{"compound": "Y–O cleavage reaction Y(OH)₂(H₂O)–OSi(OH)₃ + H₂O₂ in water (yttrium silicate cluster model, O–O bond unbroken)", "system": "3 further explicit waters, etchant at 1 mol/L, a path on which the metal first binds the new group", "method": "ωB97M-V/SMD//B3LYP-D4", "remark": "this method missed its lab check; includes the metal's uptake of water; the metal may hold too few waters; forms with a further bridge, which can be much lower, were left out", "E_el(reactant complex) − E_el(separated reactants) [kJ/mol]": -116.5, "electronic energy of the first saddle point (Y–O bond formation) measured from the separated reactants [kJ/mol]": -98.3, "electronic energy of INT1 (scissile bond intact, new group other than water bound to the metal) relative to the isolated reactants [kJ/mol]": -111.5, "E_el(TS2, 2 H transfers) − E_el(separated reactants) [kJ/mol]": -84.4, "electronic energy of the second intermediate (bond intact, new non-water ligand on the metal) relative to separated reactants [kJ/mol]": -135.3, "ΔE‡ of TS3 for 2 H transfers, measured from the separated reactants [kJ/mol]": -88.1}
{"compound": "Si-O bond scission in Si(CH₃)(OH)₂-OSiH₃ (low-k SiCOH cluster model) by aqueous F⁻ in the presence of NH₄⁺", "system": "3 further explicit waters, etchant at 1 mol/L, its parts already together, associative path", "method": "ωB97M-V/SMD//B3LYP-D4", "remark": "this method missed its lab check", "E_el(reactant complex) − E_el(separated reactants) [kJ/mol]": -51.7, "electronic energy of the first saddle point (Si–F bond formation) measured from the separated reactants [kJ/mol]": -17.7, "electronic energy of the adduct intermediate relative to the separated reactants [kJ/mol]": -34.4, "electronic energy of TS2 (Si-O bond cleavage) relative to the separated reactants [kJ/mol]": -10.6, "relative electronic energy of the product complex (separated reactants set to zero) [kJ/mol]": -31.2}
{"compound": "aqueous reaction in which H₂O₂ combined with NH₃ oxidizes the silicon–silicon bond of Si(SiH₃)F₂-SiH₃ (a molecular model of silicon)", "system": "3 further explicit waters, etchant at 1 mol/L, its parts already together, multistep oxidation", "method": "ωB97M-V/SMD//B3LYP-D4", "remark": "this method missed its lab check", "E_el(reactant complex) − E_el(separated reactants) [kJ/mol]": -33.8, "electronic energy change from the isolated reactants to the first TS (silicon–oxygen bond formation and hydrogen transfer) [kJ/mol]": -33.1, "electronic energy of the adduct intermediate relative to the separated reactants [kJ/mol]": -81.9, "electronic energy of the second transition state relative to the separated reactants (Si-O forms, Si-Si breaks and O-O breaks) [kJ/mol]": -42.8, "relative electronic energy of the product complex (separated reactants set to zero) [kJ/mol]": -645.7}
{"compound": "hydrolysis of the Si–O bond in Si(OH)₃-OTi(OH)₃ (titanium silicate cluster model) by water in aqueous solution", "system": "3 further explicit waters, in pure water, associative path", "method": "ωB97M-V/SMD//B3LYP-D4", "remark": "this method missed its lab check; includes the metal's uptake of water; the metal may hold too few waters; forms with a further bridge, which can be much lower, were left out", "E_el(reactant complex) − E_el(separated reactants) [kJ/mol]": -64.6, "electronic energy change from the isolated reactants to the first TS (silicon–oxygen bond formation and hydrogen transfer) [kJ/mol]": -0.9, "electronic energy of the adduct intermediate relative to the separated reactants [kJ/mol]": -1.5, "electronic energy of TS2 (Si-O bond cleavage) relative to the separated reactants [kJ/mol]": -4.1, "relative electronic energy of the product complex (separated reactants set to zero) [kJ/mol]": -37.7}
{"compound": "aqueous cleavage of the Ga-O bond of [Ga(OH)3-OSi(OH)3]⁻ (a cluster model of a silicate of Ga) by water", "system": "3 further explicit waters, in pure water, hydrolysis", "method": "ωB97M-V/SMD//B3LYP-D4", "remark": "this method missed its lab check; includes the metal's uptake of water; the metal may hold too few waters; forms with a further bridge, which can be much lower, were left out", "E_el(reactant complex) − E_el(separated reactants) [kJ/mol]": -68.2, "electronic activation energy ΔE‡ for breaking the Ga–O bond, referenced to infinitely separated reactants [kJ/mol]": 9.1, "relative electronic energy of the product complex (separated reactants set to zero) [kJ/mol]": -43.9}
{"compound": "aqueous cleavage of the Ti-N bond of Ti(NH2)3-NHTi(NH2)3 (a cluster model of a nitrogen-rich nitride of Ti) by OH⁻", "system": "3 further explicit waters, etchant at 1 mol/L, hydrolysis", "method": "ωB97M-V/SMD//B3LYP-D4", "remark": "this method missed its lab check; includes the metal's uptake of water; the metal may hold too few waters; forms with a further bridge, which can be much lower, were left out", "E_el(reactant complex) − E_el(separated reactants) [kJ/mol]": -428.0, "electronic activation energy ΔE‡ for breaking the Ti–N bond, referenced to infinitely separated reactants [kJ/mol]": -400.9, "relative electronic energy of the product complex (separated reactants set to zero) [kJ/mol]": -415.7}
{"compound": "the aqueous cleavage of the Ge-Ge bond of GeH2(GeH3)-GeH3 (a cluster model of germanium) by two HF", "system": "3 further explicit waters, etchant at 1 mol/L, its parts already together, direct path with no adduct", "method": "ωB97M-V/SMD//B3LYP-D4", "remark": "this method missed its lab check", "E_el(reactant complex) − E_el(separated reactants) [kJ/mol]": -25.4, "electronic energy of the transition state relative to the separated reactants (Ge-F forms, Ge-Ge breaks and 5 H transfers) [kJ/mol]": 118.5, "relative electronic energy of the product complex (separated reactants set to zero) [kJ/mol]": -14.2}
{"compound": "cleavage of the Ga–O bond of the gallium silicate cluster model Ga(OH)₂(H₂O)-OSi(OH)₃ by HF₂⁻ in water", "system": "3 further explicit waters, etchant at 1 mol/L, a path on which the metal first binds the new group", "method": "ωB97M-V/SMD//B3LYP-D4", "remark": "this method missed its lab check; includes the metal's uptake of water; the metal may hold too few waters; forms with a further bridge, which can be much lower, were left out", "E_el(reactant complex) − E_el(separated reactants) [kJ/mol]": -92.6, "electronic energy change from the isolated reactants to the first TS (gallium–fluorine bond formation and hydrogen transfer) [kJ/mol]": -74.3, "electronic energy of INT1 (scissile bond intact, new group other than water bound to the metal) relative to the isolated reactants [kJ/mol]": -118.7, "electronic energy of TS2 (Ga–F bond formation) relative to separated reactants [kJ/mol]": -84.4, "electronic energy of the second intermediate (bond intact, new non-water ligand on the metal) relative to separated reactants [kJ/mol]": -129.5, "E_elec(TS3, H transfer) − ΣE_elec(isolated reactants) [kJ/mol]": -81.4}
{"compound": "aqueous oxidation of the Si-Si bond of SiF2-Si on an edge of a ten-atom cage cut from silicon and capped with H, as on a (100) face (a cluster model of silicon) by peracetic acid", "system": "3 further explicit waters, etchant at 1 mol/L, multistep oxidation", "method": "ωB97M-V/SMD//B3LYP-D4", "remark": "this method missed its lab check", "E_el(reactant complex) − E_el(separated reactants) [kJ/mol]": -36.2, "electronic energy change from the isolated reactants to the first TS (silicon–oxygen bond formation and hydrogen transfer) [kJ/mol]": -21.7, "electronic energy of the adduct intermediate relative to the separated reactants [kJ/mol]": -36.6, "electronic energy of the second transition state relative to the separated reactants (Si-O forms, Si-Si breaks, O-O breaks and H transfer) [kJ/mol]": -9.0, "relative electronic energy of the product complex (separated reactants set to zero) [kJ/mol]": -565.6}
{"compound": "reaction in which H₂O₂ oxidizes the Si-Si bond of the silicon model cluster Si(SiH₃)₂(OH)-SiH₃ in water", "system": "3 further explicit waters, etchant at 1 mol/L, multistep oxidation", "method": "ωB97M-V/SMD//B3LYP-D4", "remark": "this method missed its lab check", "E_el(reactant complex) − E_el(separated reactants) [kJ/mol]": -37.6, "electronic energy change from the isolated reactants to the first TS (silicon–oxygen bond formation and hydrogen transfer) [kJ/mol]": 23.9, "electronic energy of the adduct intermediate relative to the separated reactants [kJ/mol]": 22.6, "electronic energy of the second transition state relative to the separated reactants (Si-O forms, Si-Si breaks, O-O breaks and 3 H transfers) [kJ/mol]": 43.2, "relative electronic energy of the product complex (separated reactants set to zero) [kJ/mol]": -559.6}
{"compound": "the aqueous cleavage of the Si-O bond of Si(CH3)3-OSiH3 (a cluster model of a low-k organosilicate) by water (helped by HF)", "system": "3 further explicit waters, etchant at 1 mol/L, direct path with no adduct", "method": "ωB97M-V/SMD//B3LYP-D4", "remark": "this method missed its lab check", "E_el(reactant complex) − E_el(separated reactants) [kJ/mol]": -28.4, "electronic energy of the transition state relative to the separated reactants (Si-O forms, Si-O breaks and 5 H transfers) [kJ/mol]": 47.0, "relative electronic energy of the product complex (separated reactants set to zero) [kJ/mol]": -17.0}
{"compound": "the aqueous oxidation of the Ge-Si bond of GeH2(OH)-SiH3 (a cluster model of SiGe) by H2O2", "system": "3 further explicit waters, etchant at 1 mol/L, multistep oxidation", "method": "ωB97M-V/SMD//B3LYP-D4", "remark": "this method missed its lab check", "E_el(reactant complex) − E_el(separated reactants) [kJ/mol]": -32.2, "TS1 electronic energy relative to infinitely separated reactants (Si-O bond forming, 2 H transfers) [kJ/mol]": 37.6, "electronic energy of the intermediate relative to the separated reactants (with the bond whole) [kJ/mol]": -1.8, "electronic energy of the second transition state relative to the separated reactants (Ge-O forms, Ge-Si breaks, O-O breaks and 2 H transfers) [kJ/mol]": 43.8, "relative electronic energy of the product complex (separated reactants set to zero) [kJ/mol]": -493.8}
{"compound": "aqueous cleavage of the Si-O bond of SiF3-OSi(CH3)3 (a cluster model of a silylated oxide or low-k film) by water (helped by H3PO4)", "system": "3 further explicit waters, etchant at 1 mol/L, associative path", "method": "ωB97M-V/SMD//B3LYP-D4", "remark": "this method missed its lab check", "E_el(reactant complex) − E_el(separated reactants) [kJ/mol]": -35.2, "electronic energy of the first saddle point (Si–O bond formation) measured from the separated reactants [kJ/mol]": -24.9, "electronic energy of the first intermediate (adduct) relative to the separated reactants [kJ/mol]": -38.9, "ΔE_elec of the H-transfer transition state TS2 vs. separated reactants [kJ/mol]": -31.2, "E_el(INT2, adduct) − E_el(separated reactants) [kJ/mol]": -34.9, "E_elec(TS3, H transfer) − ΣE_elec(isolated reactants) [kJ/mol]": -20.6}
{"compound": "aqueous cleavage of the Si-O bond of SiF-O at a corner of the cage Si4O6, whose other corners bear H (a cluster model of SiO2) by HF2⁻", "system": "3 further explicit waters, etchant at 1 mol/L, associative path", "method": "ωB97M-V/SMD//B3LYP-D4", "remark": "this method missed its lab check", "E_el(reactant complex) − E_el(separated reactants) [kJ/mol]": -26.2, "electronic energy of the first saddle point (Si–F bond formation) measured from the separated reactants [kJ/mol]": -26.8, "electronic energy of the first intermediate (adduct) relative to the separated reactants [kJ/mol]": -79.3, "electronic energy of the second transition state relative to the separated reactants (Si-F forms and H transfer) [kJ/mol]": -68.8, "E_el(INT2, adduct) − E_el(separated reactants) [kJ/mol]": -109.6, "ΔE‡_elec (separated reactants → TS3, Si–O bond rupture with H transfer) [kJ/mol]": -108.9}
{"compound": "reaction of Si(OH)₃-OPO(OH)₂ (phosphosilicate glass model cluster) with liquid water to break the Si–O bond", "system": "3 further explicit waters, in pure water, associative path", "method": "ωB97M-V/SMD//B3LYP-D4", "remark": "this method missed its lab check", "E_el(reactant complex) − E_el(separated reactants) [kJ/mol]": -78.1, "electronic energy of the first saddle point (Si–O bond formation) measured from the separated reactants [kJ/mol]": -45.4, "electronic energy of the first intermediate (adduct) relative to the separated reactants [kJ/mol]": -48.4, "ΔE_elec of the H-transfer transition state TS2 vs. separated reactants [kJ/mol]": -30.2, "E_el(INT2, adduct) − E_el(separated reactants) [kJ/mol]": -41.0, "third-step (Si–O bond scission) transition-state electronic energy relative to the reactants at infinite separation [kJ/mol]": -38.4}
{"compound": "the aqueous cleavage of the Ga-N bond of Ga(OH)2(H2O)-NHGa(OH)2(H2O) (a cluster model of GaN) by HF with H3O⁺", "system": "3 further explicit waters, etchant at 1 mol/L, its parts already together, a path on which the metal first binds the new group", "method": "ωB97M-V/SMD//B3LYP-D4", "remark": "this method missed its lab check; includes the metal's uptake of water; the metal may hold too few waters; forms with a further bridge, which can be much lower, were left out", "E_el(reactant complex) − E_el(separated reactants) [kJ/mol]": -111.0, "electronic energy of the first saddle point (Ga–F bond formation) measured from the separated reactants [kJ/mol]": -97.6, "relative electronic energy of the intermediate with the bond uncleaved and a new ligand other than water at the metal center (separated reactants = 0) [kJ/mol]": -155.4, "electronic energy of TS2 (Ga-N bond cleavage) relative to the separated reactants [kJ/mol]": -66.8, "relative electronic energy of the product complex (separated reactants set to zero) [kJ/mol]": -155.9}
{"compound": "the aqueous cleavage of the Ge-Si bond of GeH3-SiH3 (a cluster model of SiGe) by HF", "system": "3 further explicit waters, etchant at 1 mol/L, direct path with no adduct", "method": "ωB97M-V/SMD//B3LYP-D4", "remark": "this method missed its lab check", "E_el(reactant complex) − E_el(separated reactants) [kJ/mol]": -16.7, "electronic energy of the transition state relative to the separated reactants (Ge-F forms, Ge-Si breaks and H transfer) [kJ/mol]": 137.9, "relative electronic energy of the product complex (separated reactants set to zero) [kJ/mol]": -24.7}
{"compound": "reaction in water in which the HO₂⁻ anion oxidizes the Ge–H bond of the Ge cluster model GeH(GeH₃)₂-H", "system": "6 further explicit waters, etchant at 1 mol/L, one-step oxidation", "method": "ωB97M-V/SMD//B3LYP-D4", "remark": "this method missed its lab check", "E_el(reactant complex) − E_el(separated reactants) [kJ/mol]": -26.0, "relative electronic energy of the product complex (separated reactants set to zero) [kJ/mol]": -397.1}
{"compound": "wet-chemical Si-H bond oxidation by aqueous H₂SO₅ in a Si(SiH₃)₃-H cluster representing silicon", "system": "3 further explicit waters, etchant at 1 mol/L, its parts already together, one-step oxidation", "method": "ωB97M-V/SMD//B3LYP-D4", "remark": "this method missed its lab check", "E_el(reactant complex) − E_el(separated reactants) [kJ/mol]": -18.8, "relative electronic energy of the product complex (separated reactants set to zero) [kJ/mol]": -454.7}
{"compound": "Ge–Sn bond oxidation in Ge(OH)₃-SnH₃ (GeSn cluster model) by aqueous H₂O₂", "system": "3 further explicit waters, etchant at 1 mol/L, multistep oxidation", "method": "ωB97M-V/SMD//B3LYP-D4", "remark": "this method missed its lab check", "E_el(reactant complex) − E_el(separated reactants) [kJ/mol]": -42.8, "TS1 electronic energy relative to infinitely separated reactants (Ge-O bond forming, 3 H transfers) [kJ/mol]": 30.0, "electronic energy of the adduct intermediate relative to the separated reactants [kJ/mol]": -17.3, "relative electronic energy of the product complex (separated reactants set to zero) [kJ/mol]": -407.5}
{"compound": "aqueous cleavage of the Si-H bond of Si-H on the dimer of a nine-atom cage cut from Si(100) and capped with H (a cluster model of silicon) by OH⁻", "system": "3 further explicit waters, etchant at 1 mol/L, associative path", "method": "ωB97M-V/SMD//B3LYP-D4", "remark": "this method missed its lab check", "E_el(reactant complex) − E_el(separated reactants) [kJ/mol]": -23.5, "electronic energy of the first saddle point (Si–O bond formation) measured from the separated reactants [kJ/mol]": -19.6, "electronic energy of the first intermediate (adduct) relative to the separated reactants [kJ/mol]": -41.9, "electronic energy of TS2 (Si-H bond cleavage) relative to the separated reactants [kJ/mol]": 8.4, "INT2 electronic energy relative to infinitely separated reactants (bond broken, new substituent on the central atom) [kJ/mol]": 6.1, "E_elec(TS3, H transfer) − ΣE_elec(isolated reactants) [kJ/mol]": 8.3}
{"compound": "combined attack of HF and H₃O⁺ on a Sc(OH)₂(H₂O)-NHSc(OH)₂(H₂O) cluster representing ScN with Sc–N bond rupture in aqueous medium", "system": "3 further explicit waters, etchant at 1 mol/L, its parts already together, a path on which the metal first binds the new group", "method": "ωB97M-V/SMD//B3LYP-D4", "remark": "this method missed its lab check; includes the metal's uptake of water; the metal may hold too few waters; forms with a further bridge, which can be much lower, were left out", "E_el(reactant complex) − E_el(separated reactants) [kJ/mol]": -252.0, "electronic energy of the first saddle point (Sc–F bond formation) measured from the separated reactants [kJ/mol]": -217.0, "relative electronic energy of the intermediate with the bond uncleaved and a new ligand other than water at the metal center (separated reactants = 0) [kJ/mol]": -280.6, "relative electronic energy of the product complex (separated reactants set to zero) [kJ/mol]": -308.8}
{"compound": "the aqueous cleavage of the Si-N bond of Si(NH2)F2-N(SiH3)2 (a cluster model of silicon nitride) by H3PO4", "system": "3 further explicit waters, etchant at 1 mol/L, associative path", "method": "ωB97M-V/SMD//B3LYP-D4", "remark": "this method missed its lab check", "E_el(reactant complex) − E_el(separated reactants) [kJ/mol]": -35.0, "electronic energy change from the isolated reactants to the first TS (silicon–oxygen bond formation and hydrogen transfer) [kJ/mol]": -35.5, "electronic energy of the first intermediate (adduct) relative to the separated reactants [kJ/mol]": -47.3, "E_el(TS2, 2 H transfers) − E_el(separated reactants) [kJ/mol]": -44.4, "E_el(INT2, adduct) − E_el(separated reactants) [kJ/mol]": -100.7, "relative electronic energy of TS3 (Si–O bond forming, separated reactants = 0) [kJ/mol]": -84.9}
{"compound": "Hf–O scission reaction between HF and a water-solvated hafnium silicate cluster (HfF₃-OSi(OH)₃)", "system": "3 further explicit waters, etchant at 1 mol/L, a path on which the metal first binds the new group", "method": "ωB97M-V/SMD//B3LYP-D4", "remark": "this method missed its lab check; includes the metal's uptake of water; the metal may hold too few waters; forms with a further bridge, which can be much lower, were left out", "E_el(reactant complex) − E_el(separated reactants) [kJ/mol]": -142.4, "electronic energy of the first saddle point (Hf–F bond formation) measured from the separated reactants [kJ/mol]": -108.2, "electronic energy of INT1 (scissile bond intact, new group other than water bound to the metal) relative to the isolated reactants [kJ/mol]": -103.7, "ΔE_elec of the H-transfer transition state TS2 vs. separated reactants [kJ/mol]": -104.0, "electronic energy of the second intermediate (bond intact, new non-water ligand on the metal) relative to separated reactants [kJ/mol]": -156.1, "E_elec(TS3, H transfer) − ΣE_elec(isolated reactants) [kJ/mol]": -148.5}